* γ-brass Zn8Cu5: rev-vdW-DF2 (remark: not checked against measurements) enthalpy of formation at 298 K (harmonic approximation) -0.105 eV per atom
* RuP [Pnma]: RPBE//rev-vdW-DF2 (remark: not checked against measurements; has imaginary modes) ΔHf(298 K) from Ru(s) and P(s, black), harmonic approximation -0.554 eV per atom
* rock-salt NbC [Fm-3m]: optB88-vdW//rev-vdW-DF2 (remark: not checked against measurements) enthalpy of formation at 298 K (harmonic approximation) -0.633 eV per atom
* monoclinic HfO2 [P21/c]: RPBE//rev-vdW-DF2 (remark: not checked against measurements) ΔfH at T = 298 K, harmonic, referenced to Hf(s) + O2(g) at p(O2) = 1 bar -3.245 eV per atom
* AlB2-type HfB2 [P6/mmm]: r2SCAN+rVV10//rev-vdW-DF2 (remark: not checked against measurements) enthalpy of formation at 298 K (harmonic approximation) -1.103 eV per atom
* o-SiP: r2SCAN+rVV10//rev-vdW-DF2 (remark: not checked against measurements) ΔHf(298 K) from Si(s) and P(s, black), harmonic approximation -0.172 eV per atom
* Mn5Si3-type Zr5Si3: optB88-vdW//rev-vdW-DF2 enthalpy of formation at 298 K (harmonic approximation) -0.774 eV per atom
* β-brass (ZnCu): optB88-vdW//rev-vdW-DF2 (remark: not checked against measurements; has imaginary modes) enthalpy of formation at 298 K (harmonic approximation) -0.080 eV per atom
* HfB12 [Fm-3m]: r2SCAN+rVV10//rev-vdW-DF2 (remark: not checked against measurements) enthalpy of formation at 298 K (harmonic approximation) -0.203 eV per atom
* Hf3Si2 [P4/mbm]: r2SCAN+rVV10//rev-vdW-DF2 enthalpy of formation at 298 K (harmonic approximation) -0.866 eV per atom
* Ti3Si [P42/n]: rev-vdW-DF2 enthalpy of formation at 298 K (harmonic approximation) -0.491 eV per atom
* Nb3Si2 [P4/mbm]: rev-vdW-DF2 enthalpy of formation at 298 K (harmonic approximation) -0.624 eV per atom
* Mo3B2 [P4/mbm]: RPBE//rev-vdW-DF2 (remark: not checked against measurements) enthalpy of formation at 298 K (harmonic approximation) -0.396 eV per atom
* D023 HfAl3 [I4/mmm]: rev-vdW-DF2 enthalpy of formation at 298 K (harmonic approximation) -0.402 eV per atom
* Al2Hf3 [P42/mnm]: RPBE//rev-vdW-DF2 enthalpy of formation at 298 K (harmonic approximation) -0.332 eV per atom
* triclinic WO3 [P-1]: rev-vdW-DF2 (remark: not checked against measurements; has imaginary modes) ΔfH at T = 298 K, harmonic, referenced to W(s) + O2(g) at p(O2) = 1 bar -2.260 eV per atom